## N(CH3)2* → CH3NCH2* + H*, Al/Cu-terminated η2-CuAl(001), axes b < c < a
RPBE//rev-vdW-DF2 results
remark: not checked against measurements
Δ_rE for separately adsorbed species: 0.24 eV

## decomposition of surface-bound AlH2(CH2CHCH2) to surface-bound AlH2 and CH2CHCH2 on aluminum-terminated Ni2Al3(10-11)
optB88-vdW//rev-vdW-DF2 results
remark: this method puts whole depositions too far uphill
Δ_rE for separately adsorbed species: -0.44 eV